Calculations on rhombohedral MnAgF6 (R-3) with r²SCAN yield a volume of 12.7 Å³ per atom.
Calculations on NbMo2Si6 (C222) (-2% biaxial strain in the (001) plane) with r2SCAN+rVV10 yield a volume of 13.2 Å³ per atom.
With r²SCAN, we obtain for Ca3Cu2O5 (Immm) a volume of 12.1 Å³ per atom.
Calculations on Ba2Sr2Ti2Te7Se (P1) with PBEsol yield a volume of 34.2 Å³ per atom.